First-principles data

Crystal & System & Functional & Remark & IAO-derived net atomic charge q(Sb) in the ground state [e] \\
\hline
HfO2/SiO2/Si(001) & added Sb atom (bonded to 1 O at 2.01 Å and 2 Si at 2.54 to 2.56 Å; 0.3 Å into the Si from the Si/SiO2 interface at the channel's upper face) at a Si dangling bond (backed by two Si and one O) with Sb in place of the Si (charge 0; 0.3 Å into the Si from the Si/SiO2 interface at the channel's upper face) in a stack & DFT-HSE06 & one small model of the interface & 0.61 \\